Calculated properties

At the r2SCAN ΔSCF level, a Pt atom (bonded to 1 O at 2.03 Å and 9 Pt at 2.70 to 3.00 Å; in the electrode's outer plane) in a stack of a-HfO$_2$ with Pt(111) top and bottom electrodes (remark: atoms' shifts narrowly missed their lab check; one small model of the interface; the stack has a lower, rebuilt form) shows a XPS binding-energy shift of Pt 4f referenced to the average line in the electrode's interior of 0.40 eV.